Al$_{7}$As$_{4}$Sb$_{3}$ in R3, rhombohedral / DFT (LDA) / calculated smallest direct gap 1.376 eV
SrCaZr$_{2}$O$_{6}$ in P4/mmm, tetragonal / GW (G0W0@r2SCAN) / calculated smallest direct gap 5.305 eV / median energy of the optical transitions 10.17 eV
Ga$_{6}$PAs$_{5}$ in C2, monoclinic, uniaxial strain ε = +2% along [100] / DD-RSH-CAM / calculated smallest direct gap 1.411 eV
ZnAl$_{2}$O$_{4}$ spinel in Fd$\bar{3}$m, cubic, (111) biaxial strain, ε = +2.4% / r2SCANh / calculated smallest direct gap 5.185 eV
UCu2P2O10 in C2/m, +3% biaxial strain in the (010) plane, other dimensions held / DFT-PBEsol / calculated smallest direct gap 0.797 eV
C$_{14}$H$_{14}$N$_{4}$O$_{6}$ in P$\bar{1}$, triclinic, 4.5 GPa / HSE06+D3(BJ) / calculated smallest direct gap 3.563 eV
C$_{6}$H$_{10}$O$_{6}$ in C2, monoclinic, 6 GPa / GW (G0W0@HSE06) / calculated smallest direct gap 7.895 eV
HgCd$_{3}$TeSe$_{3}$ in R3m, rhombohedral / DFT-r2SCAN / calculated smallest direct gap 0.496 eV